r2SCAN ΔSCF gives an O atom (of a hydroxyl; neighbours Ga at 1.93 Å (which has 4 O), In at 2.25 Å (5 O), Zn at 2.27 Å (4 O); H at 1.018 Å; 1.02 Å from the defect) at interstitial H (charge -1; as a hydroxyl; nearest metals Zn at 2.4 Å, Ga at 2.5 Å, In at 2.6 Å, In at 2.7 Å and Zn at 3.0 Å) in amorphous InGaZnO4 generated with a cooling rate of 3 K/ps (remark: a learned potential made the glass; it may ionize in a larger cell; metals trap two of the electrons, and in HSE06 such forms are almost never as stable as charge +1; includes a lasting rearrangement of the glass; without the cell's charged background, about 0.2 eV higher per unit of positive charge) an oxygen 1s core-level binding energy minus its mean value in the film without defects of 1.40 eV.